MnFe2PtPd2 in C2/m (on the lattice of MnFe2PtNi2) was studied in PBEsol+SOC, where its magnetic moment per atom equals 1.5 μB per atom.
Within HSE06, the Ca-Pt-Ag compound CaPt4Ag in #216 is found to have a formation energy of -0.6 eV atom⁻¹.
Ag2ZnGa2S5 in Cm was studied in r²SCAN, where its conduction-band effective mass equals 0.18 mₑ.
Pt8Cd in I4/mmm was studied in LDA (VWN), where its calculated band-gap energy equals 0.0 eV.
HfZr2SiC4 in #156 (at 2.5 GPa) was studied in HSE06, where its conduction-band effective mass equals 0.53 mₑ.
W2VS4Se2 in #156 (spins ferromagnetic) was studied in rev-vdW-DF2, where its mean atomic volume equals 19 Å^3/atom.
the La-Mn-In compound LaMnIn5 in #123 was studied in AM05, where its magnetic moment per atom equals 0.4 μB per atom.
Within HISS+SOC, NaIn2Br3 in Immm is found to have a calculated direct band gap of 2.624 eV.